Simulation summary

Compound, Case, Functional, Remark, Result
nitrogen substituting for oxygen in amorphous indium zinc oxide with In:Zn = 5:1, "O site originally coordinated by three In atoms at 2.04, 2.11 and 2.15 Å", r2SCAN, "a learned potential made the glass; not checked against measurements, and a related check on crystals missed; a single hole may be bound too weakly; one site in one model; the holes would rather be in the valence band", (+/0) level's depth below the conduction band minimum 0.84 eV; (+/0) level relative to the valence band maximum -0.09 eV
N on O's site in amorphous InGaZnO4, "at an O site originally bonded to Ga at 1.84 Å, Zn at 1.96 Å, In at 2.19 Å", HISS, "a learned potential made the glass; not checked against measurements, and a related check on crystals missed; one site in one model; includes a lasting rearrangement of the glass", (+/-) level's depth below the conduction band minimum 1.27 eV; (+/-) level relative to the valence band maximum 2.22 eV